Calculated properties

At the scalar-relativistic MP2 level, a neutral Kr atom interacting with a neutral Hf atom in vacuum (lowest electronic state found, relative to the separate atoms) (remark: not checked against measurements; lacks spin-orbit coupling, which matters here) shows an energy relative to the separated atoms at R = 3 Å of 0.249 eV, an energy relative to the separated atoms at R = 3.25 Å of 0.138 eV and an energy relative to the separated atoms at R = 3.5 Å of 0.055 eV.

At the scalar-relativistic Hartree-Fock level, a neutral Si atom interacting with a neutral Ba atom in vacuum (lowest electronic state found, relative to the separate atoms) (remark: not checked against measurements) shows an energy relative to the separated atoms at R = 0.25 Å of 8194.6 eV, an energy relative to the separated atoms at R = 0.3 Å of 5462.9 eV, an energy relative to the separated atoms at R = 0.35 Å of 3732.5 eV, an energy relative to the separated atoms at R = 0.4 Å of 2615.5 eV, an energy relative to the separated atoms at R = 0.45 Å of 1898.2 eV and an energy relative to the separated atoms at R = 0.5 Å of 1424.0 eV.

According to scalar-relativistic Hartree-Fock, an isolated pair of neutral Ga and In atoms (lowest electronic state found, relative to the separate atoms) (remark: not checked against measurements) has an energy relative to the separated atoms at R = 0.7 Å of 711.1 eV, an energy relative to the separated atoms at R = 0.8 Å of 440.7 eV, an energy relative to the separated atoms at R = 0.9 Å of 281.4 eV, an energy relative to the separated atoms at R = 1 Å of 176.0 eV, an energy relative to the separated atoms at R = 1.1 Å of 110.1 eV and an energy relative to the separated atoms at R = 1.2 Å of 69.81 eV.

At the scalar-relativistic MP2 level, a neutral Co atom interacting with a neutral Au atom in vacuum (lowest electronic state found, relative to the separate atoms) (remark: not checked against measurements) shows an energy relative to the separated atoms at R = 0.35 Å of 7591.5 eV, an energy relative to the separated atoms at R = 0.9 Å of 260.9 eV, an energy relative to the separated atoms at R = 1 Å of 160.4 eV, an energy relative to the separated atoms at R = 1.1 Å of 100.9 eV, an energy relative to the separated atoms at R = 1.2 Å of 63.10 eV and an energy relative to the separated atoms at R = 1.3 Å of 40.30 eV.

At the scalar-relativistic r2SCAN level, an isolated S⁰–S⁰ atom pair (lowest electronic state found, relative to the separate atoms) (remark: not checked against measurements) shows an energy relative to the separated atoms at R = 1 Å of 69.71 eV, an energy relative to the separated atoms at R = 1.1 Å of 42.50 eV, an energy relative to the separated atoms at R = 1.2 Å of 24.10 eV, an energy relative to the separated atoms at R = 1.3 Å of 12.19 eV, an energy relative to the separated atoms at R = 1.4 Å of 4.688 eV and an energy relative to the separated atoms at R = 1.5 Å of 0.112 eV.

At the scalar-relativistic CCSD(T) level, a neutral Rb atom interacting with a neutral Mo atom in vacuum (lowest electronic state found, relative to the separate atoms) (remark: not checked against measurements) shows an energy relative to the separated atoms at R = 0.45 Å of 3285.4 eV, an energy relative to the separated atoms at R = 0.5 Å of 2342.8 eV, an energy relative to the separated atoms at R = 0.6 Å of 1279.7 eV, an energy relative to the separated atoms at R = 0.7 Å of 765.7 eV, an energy relative to the separated atoms at R = 0.8 Å of 482.9 eV and an energy relative to the separated atoms at R = 0.9 Å of 310.5 eV.

At the scalar-relativistic PBE0 level, a neutral Sc atom interacting with a neutral Br atom in vacuum (lowest electronic state found, relative to the separate atoms) (remark: not checked against measurements) shows an energy relative to the separated atoms at R = 1.2 Å of 54.72 eV, an energy relative to the separated atoms at R = 1.3 Å of 36.55 eV, an energy relative to the separated atoms at R = 1.4 Å of 23.39 eV, an energy relative to the separated atoms at R = 1.5 Å of 14.37 eV, an energy relative to the separated atoms at R = 1.6 Å of 8.108 eV and an energy relative to the separated atoms at R = 1.8 Å of 0.818 eV.

According to scalar-relativistic LDA, an isolated pair of neutral Ti and Y atoms (lowest electronic state found, relative to the separate atoms) (remark: not checked against measurements) has an energy relative to the separated atoms at R = 2 Å of -2.316 eV and an energy relative to the separated atoms at R = 2.2 Å of -2.666 eV.